DFT results

r2SCAN predicts that CaCr2Bi2 (space group Pmma) has a crystal density of 7.85 g/cm³, a signed distance to the hull of all other phases (positive above) of 74 meV per atom, a cohesive energy (E_coh) of 3.03 eV per atom and a total density of states (TDOS) at E_F of 0.24 per eV per atom.

r2SCAN+rVV10 predicts that Na₂S₄O₆·2H₂O (space group C2) has a crystal density of 2.22 g/cm³, a signed distance to the hull of all other phases (positive above) of 41 meV per atom and a cohesive energy (E_coh) of 3.91 eV per atom.

r2SCAN predicts that Mg2Ga2O5 (space group C2/m) has a crystal density of 4.93 g/cm³, a signed distance to the hull of all other phases (positive above) of 46 meV per atom and a cohesive energy (E_coh) of 5.06 eV per atom.

r2SCAN+U+rVV10 gives Sn₂VO₅ (space group Cc) a crystal density of 6.55 g/cm³, a signed distance to the hull of all other phases (positive above) of 149 meV per atom and a total density of states (TDOS) at E_F of 0.32 per eV per atom.

r2SCAN+rVV10 predicts that MoSn₃As₆ (space group C2/m) has a crystal density of 6.77 g/cm³, a signed distance to the hull of all other phases (positive above) of 83 meV per atom, a cohesive energy (E_coh) of 3.54 eV per atom and a total density of states (TDOS) at E_F of 0.35 per eV per atom.

r2SCAN gives Ca₃Hf₂Ge (space group Pmmn) a crystal density of 5.00 g/cm³, a signed distance to the hull of all other phases (positive above) of 67 meV per atom, a cohesive energy (E_coh) of 4.10 eV per atom and a total density of states (TDOS) at E_F of 0.65 per eV per atom.

r2SCAN+U+rVV10 gives Bi₂NiO₅ (space group P-1) a crystal density of 8.33 g/cm³ and a signed distance to the hull of all other phases (positive above) of 48 meV per atom.

r2SCAN predicts that Tl₄SiO₄ (space group P4₂/n) has a crystal density of 8.20 g/cm³, a signed distance to the hull of all other phases (positive above) of 57 meV per atom and a cohesive energy (E_coh) of 4.17 eV per atom.

r2SCAN+U predicts that Li₄Mn₈Fe₃AlO₁₆ (space group Pmmm) has a crystal density of 4.84 g/cm³, a signed distance to the hull of all other phases (positive above) of 40 meV per atom and a total density of states (TDOS) at E_F of 0.13 per eV per atom.

r2SCAN+rVV10 gives AgMn4AsTe3 (space group Pmm2) a crystal density of 5.61 g/cm³, a signed distance to the hull of all other phases (positive above) of 97 meV per atom and a cohesive energy (E_coh) of 3.45 eV per atom.

r2SCAN predicts that Mg₃MoN₄ (space group P-1) has a crystal density of 4.52 g/cm³ and a signed distance to the hull of all other phases (positive above) of 91 meV per atom.

r2SCAN gives Ni₂Pt₃ (space group C2/m) a crystal density of 17.11 g/cm³, a signed distance to the hull of all other phases (positive above) of 40 meV per atom, a cohesive energy (E_coh) of 5.36 eV per atom and a total density of states (TDOS) at E_F of 0.89 per eV per atom.

r2SCAN+rVV10 predicts that HgMn₄Te₄ (space group P4/nmm) has a crystal density of 5.93 g/cm³, a signed distance to the hull of all other phases (positive above) of 18 meV per atom and a cohesive energy (E_coh) of 3.22 eV per atom.

r2SCAN predicts that BeH2 (space group Pnma) has a crystal density of 0.63 g/cm³, a signed distance to the hull of all other phases (positive above) of 31 meV per atom and a cohesive energy (E_coh) of 2.88 eV per atom. Measurements on BeH2 (amorphous) find a density of 0.65 g/cm³ (298 K).

r2SCAN+U gives Cu₂NiWO₅ (space group P-1) a crystal density of 6.23 g/cm³ and a signed distance to the hull of all other phases (positive above) of 168 meV per atom.

r2SCAN+rVV10 gives B2Se3 (space group Cmc21) (no spin) a crystal density of 5.01 g/cm³ and a cohesive energy (E_coh) of 4.27 eV per atom.

r2SCAN gives Cu2AuGe (space group P4/mmm) a crystal density of 11.45 g/cm³, a signed distance to the hull of all other phases (positive above) of 135 meV per atom, a cohesive energy (E_coh) of 3.67 eV per atom and a total density of states (TDOS) at E_F of 0.26 per eV per atom.

r2SCAN gives GaBN₂ (space group P2₁) a crystal density of 4.58 g/cm³, a signed distance to the hull of all other phases (positive above) of 62 meV per atom and a cohesive energy (E_coh) of 5.61 eV per atom.

r2SCAN+U gives SrLa₂GeO₆ (space group Cmcm) (NM calculation) a crystal density of 5.57 g/cm³.

r2SCAN+rVV10 gives Zn₂S₃ (space group Pna2₁) a crystal density of 3.82 g/cm³, a signed distance to the hull of all other phases (positive above) of 212 meV per atom and a cohesive energy (E_coh) of 3.09 eV per atom.

r2SCAN gives Ni₄Pt₃ (space group R-3m) a crystal density of 14.94 g/cm³, a signed distance to the hull of all other phases (positive above) of 54 meV per atom, a cohesive energy (E_coh) of 5.16 eV per atom and a total density of states (TDOS) at E_F of 0.88 per eV per atom.

r2SCAN predicts that CaFeIrSi₂ (space group I-4m2) has a crystal density of 7.04 g/cm³, a signed distance to the hull of all other phases (positive above) of 23 meV per atom, a cohesive energy (E_coh) of 5.32 eV per atom and a total density of states (TDOS) at E_F of 0.38 per eV per atom.

r2SCAN+rVV10 predicts that CuGe2Sb2 (space group R-3m) has a crystal density of 6.24 g/cm³, a signed distance to the hull of all other phases (positive above) of 47 meV per atom, a cohesive energy (E_coh) of 3.52 eV per atom and a total density of states (TDOS) at E_F of 0.17 per eV per atom.

r2SCAN gives Mn3PdP4 (space group P21/m) a crystal density of 6.35 g/cm³, a signed distance to the hull of all other phases (positive above) of 50 meV per atom, a cohesive energy (E_coh) of 3.91 eV per atom and a total density of states (TDOS) at E_F of 0.46 per eV per atom.

r2SCAN+rVV10 predicts that NiCuAuSe (space group Cmcm) has a crystal density of 9.59 g/cm³, a signed distance to the hull of all other phases (positive above) of 205 meV per atom, a cohesive energy (E_coh) of 3.89 eV per atom and a total density of states (TDOS) at E_F of 0.38 per eV per atom.

r2SCAN gives Ba₃Zn₃Bi₄ (space group I-43d) a crystal density of 7.69 g/cm³, a signed distance to the hull of all other phases (positive above) of 47 meV per atom and a cohesive energy (E_coh) of 2.64 eV per atom.

HSE06+D3 predicts that Ti₈OsCu₂Te (space group P-1) has a crystal density of 7.60 g/cm³ and a signed distance to the hull of all other phases (positive above) of 43 meV per atom.

r2SCAN gives Sr3La2As4 (space group P21) a crystal density of 5.13 g/cm³, a signed distance to the hull of all other phases (positive above) of 58 meV per atom and a cohesive energy (E_coh) of 4.26 eV per atom.

r2SCAN predicts that HfAlC (space group Pmma) has a crystal density of 8.83 g/cm³, a signed distance to the hull of all other phases (positive above) of 48 meV per atom, a cohesive energy (E_coh) of 6.55 eV per atom and a total density of states (TDOS) at E_F of 0.23 per eV per atom.

BEEF-vdW gives Rb₃CaY₃Te₇ (space group P3m1) a crystal density of 4.50 g/cm³ and a signed distance to the hull of all other phases (positive above) of 33 meV per atom.

r2SCAN+rVV10 gives Sn3GeTe4 (space group R3m) a crystal density of 6.36 g/cm³, a signed distance to the hull of all other phases (positive above) of 16 meV per atom and a cohesive energy (E_coh) of 3.27 eV per atom.

r2SCAN gives YMo₂N₅ (space group Cmcm) a crystal density of 6.75 g/cm³, a cohesive energy (E_coh) of 5.83 eV per atom and a total density of states (TDOS) at E_F of 0.015 per eV per atom.